DFT results

Formula & Symmetry & System & Functional & Remark & Result \\
\hline
cubic Zr3Cu3O & No. 227 & (111) surface plane & r2SCAN & on the Zr side of (111), next to Zr & barrier to splitting adsorbed H2 in r2SCAN 0.04 eV; transition-state energy for splitting H2 in r2SCAN -0.45 eV \\
monoclinic Cu2CdSnSe3S & No. 8 & (010) surface plane & r2SCAN & on (010), next to Cu & barrier to splitting adsorbed H2 in r2SCAN 0.81 eV; barrier to splitting gaseous H2 in r2SCAN 0.727 eV; transition-state energy for splitting H2 in r2SCAN 0.73 eV \\